Calculated properties

compound; symmetry; system; functional; remark; result
SrBa2I6; P-62m; +0.8% uniaxial strain along [11-20]; PET-OMat-S (machine-learned potential); -; "strain energy per atom 0.143 meV per atom; stress along the uniaxial loading direction (positive for tension) 0.138 GPa"
rock-salt YN; Fm-3m; +1.12% shear strain between [001] and [110]; LDA; -; "strain energy per atom 0.692 meV per atom; stress in shear 1.447 GPa"
In5AsAlP7; R3m; -3% biaxial strain in the (0001) plane; GFN1-xTB (tight binding); -; "strain energy per atom 20.63 meV per atom; direction-averaged in-plane stress σip (positive for tension) -4.563 GPa"
HfCo2Si2; I4/mmm; +2% uniaxial strain along [110]; PET-OMat-S (machine-learned potential); -; "strain energy per atom 4.520 meV per atom; stress along the uniaxial loading direction (positive for tension) 5.266 GPa"
CoNi3Se4; P-43m; -1.5% biaxial strain in the (110) plane, other dimensions held; LDA; -; "strain energy per atom 3.136 meV per atom; direction-averaged in-plane stress σip (positive for tension) -1.993 GPa"
orthorhombic LaTiO3; Pnma; +0.8% uniaxial strain along [001]; PET-OMAD-S (machine-learned potential); -; "strain energy per atom 0.263 meV per atom; stress along the uniaxial loading direction (positive for tension) 0.712 GPa"
chalcopyrite zinc germanium arsenide; -; +0.8% uniaxial strain along [100]; PBEsol; -; "strain energy per atom 0.313 meV per atom; stress along the uniaxial loading direction (positive for tension) 0.585 GPa"
indium antimonide; -; -1.6% biaxial strain in the (110) plane; PET-MAD-S 1.6 (machine-learned potential); -; "strain energy per atom 4.669 meV per atom; direction-averaged in-plane stress σip (positive for tension) -1.369 GPa"
Ga4InN2As3; R3m; +2.4% uniaxial strain along [11-20], other dimensions held; PET-MAD-S 1.6 (machine-learned potential); -; "strain energy per atom 3.759 meV per atom; stress along the uniaxial loading direction (positive for tension) 2.582 GPa"
Al5InP6; C222; -2.25% biaxial strain in the (001) plane, other dimensions held; r2SCAN; doubtful; strain energy per atom 13.87 meV per atom
Al2NP; R3m; +0.8% biaxial strain in the (10-10) plane; PBEsol+D3; -; "strain energy per atom 1.375 meV per atom; direction-averaged in-plane stress σip (positive for tension) 1.889 GPa"
In2Al4PSb5; Cm; -2.4% biaxial strain in the (001) plane; r2SCAN; -; "strain energy per atom 13.41 meV per atom; direction-averaged in-plane stress σip (positive for tension) -3.104 GPa"